When the S-N pair (S_Si–N_i) in silicon (total spin moment of 0 μB in the +1 charge state and 1 μB in the 0 charge state) is calculated with r²SCAN (remark: depends on the cell's size; such values missed their lab check), the structural relaxation energy of the q = +1 state from the atomic positions of the q = 0 state is 0.02 eV, the S (q = +1, from the q = 0 geometry) is 0.79, the effective mode energy in charge state +1, one-dimensional +1/0 configuration coordinate is 28 meV, the structural relaxation energy of the q = 0 state from the atomic positions of the q = +1 state is 0.02 eV, the S (q = 0, from the q = +1 geometry) is 0.71 and the effective mode energy in charge state 0, one-dimensional +1/0 configuration coordinate is 26 meV.